{"formula": "N/TaSi2(10-12) with Si termination, N present as an atomic layer", "case": "N coverage of 9.8 atoms/nm²", "xc": "BEEF-vdW on rescaled rev-vdW-DF2 geometries", "remark": "the same calculation in rev-vdW-DF2 missed its lab check on pure metals; the layer reconstructs the surface, and other reconstructions may be lower", "mean adsorption energy per N atom (N taken from gaseous NH3 minus 3/2 H2, negative if exothermic) [eV]": 0.00}